With LDA, we obtain for V_{Sc}^0 in ordered Sc0.5Al0.5N (P-6m2, No. 187) (cell size N_atoms = 48) (remark: doubtful: the moment doesn't fit the electron count, so bands are partly filled on this k-mesh) a net magnetic moment of the simulation cell (spin only) of 0.674 Bohr magnetons and a maximum atom-resolved spin moment of 0.042 Bohr magnetons.

With PBE, we obtain for the (11-20) face of ordered In0.5Ga0.5As (P3m1, No. 156) (thickness t = 8.4 Å) a calculated band-gap energy of 1.11 eV. Experimentally, In0.5Ga0.5As (alloy, F-43m) has a band gap of 0.72 eV (polycrystal, 300 K, direct, n = 5e16 to 2.5e18 cm-3, photoconductivity).

With PET-OMat-S (machine-learned potential), we obtain for the lanthanum manganese cobalt germanide La4Mn7CoGe4 (R3m, No. 160) a shear modulus (VRH average) of 29.06 GPa, a VRH Young's modulus of 78.14 GPa, a highest phonon frequency at q = 0 for the cell used in the calculation of 327.4 cm-1 and an energy relative to the composition-weighted average of LaCo2Ge and LaMn2Ge in their R-3m forms of 4.227 meV/atom.

Calculations on a sheet of VOCl (Pmmn) (1 layer) with PBE+D3(BJ) yield a work function Φ of 5.19 eV.

With PBEsol, we obtain for the nickel arsenide NiAs2 (C2/c, No. 15) (remark: without LO-TO splitting) a highest-frequency Γ mode without LO–TO splitting of 323 cm-1.

Calculations on Nb_{Zr} in ZrSeF2 (P4/mmm, No. 123) (substituted fraction x = 1/8) with HSE06 yield a calculated energy of the lowest unoccupied state relative to the highest occupied state of 0.920 eV, a net magnetic moment of the simulation cell (spin only) of 1 Bohr magnetons and a maximum atom-resolved spin moment of 0.618 Bohr magnetons.

Calculations on the (11-20) face of ordered HgSe0.5Te0.5 (P3m1, No. 156) (thickness t = 4.5 Å) with r2SCAN+SOC (remark: doubtful: it includes the strain energy of another functional's geometry) yield a specific surface energy of 0.09 J/m2.

With SevenNet-0 (machine-learned potential), we obtain for the (100) surface of NbS2 (P42/mnm) (12.0 Å film) a specific surface energy of 0.04 J/m2.